Calculated properties

GaAs (F-43m) with Y on 6.25% of the Ga sites (1.4×10²¹ cm⁻³), periodic array of neutral dopants, at the undoped r2SCAN lattice, no spin-orbit coupling / r2SCAN (remark: not checked against measurements) / E$_{c}$(L) − E$_{CBM}$ in the undoped host: 0.411 eV / doping-induced shift of the L valley relative to the conduction band edge: -0.069 eV
AlSb (F-43m) at a substitutional Si doping level of 5.4×10²⁰ cm⁻³ (Al-site dopant fraction x = 3.12%), periodic array of neutral dopants, at the undoped r2SCAN+rVV10 lattice, no spin-orbit coupling / TASK on r2SCAN geometries (remark: not checked against measurements) / E$_{c}$(L) − E$_{CBM}$ in the undoped host: 0.373 eV / conduction band energy at the Γ point with respect to the CBM in the pristine host: 0.956 eV
GaP (F-43m) with In on 3.12% of the Ga sites (7.7×10²⁰ cm⁻³), periodic array of neutral dopants, at the undoped r2SCAN lattice, no spin-orbit coupling / r2SCAN (remark: not checked against measurements) / E$_{c}$(L) − E$_{CBM}$ in the undoped host: 0.184 eV / doping-induced shift of the L valley relative to the conduction band edge: -0.007 eV / conduction band energy at the Γ point with respect to the CBM in the pristine host: 0.486 eV / dopant-induced change in the offset of the zone-center conduction valley from the band edge: -0.001 eV
AlSb (F-43m) with Zn on 6.25% of the Al sites (1.1×10²¹ cm⁻³), periodic array of neutral dopants, at the undoped r2SCAN+rVV10 lattice, no spin-orbit coupling / TASK on r2SCAN geometries (remark: not checked against measurements) / E$_{c}$(L) − E$_{CBM}$ in the undoped host: 0.373 eV / doping-induced shift of the L valley relative to the conduction band edge: -0.025 eV / conduction band energy at the Γ point with respect to the CBM in the pristine host: 0.956 eV / dopant-induced change in the offset of the zone-center conduction valley from the band edge: -0.051 eV